Simulation summary

r²SCAN predicts that P diffusion along the (10-11)[1-210] symmetric tilt grain boundary in hcp Ru (remark: this method missed its lab check) has an energy difference between substitutional P and the most stable state of P there of 0.00 eV, an energy of substitutional P paired with an Ru-site vacancy, relative to the lowest-energy P state there of 1.65 eV and an energy difference between the P interstitial or interstitialcy and the most stable state of P there of 1.97 eV.